Simulation summary

| Compound | Space group | Case | Theory | d_min(C–C) [Å] |
|---|---|---|---|---|
| La4Ni3CO7 | Cmme | close pair | r²SCAN | 2.795 |
| Mo2Al2B7C | P1 | middle pair | r²SCAN | 2.921 |